1. Li7MgCu4Ge3Si [R3m]: r2SCAN+rVV10 energy of formation -0.29 eV/atom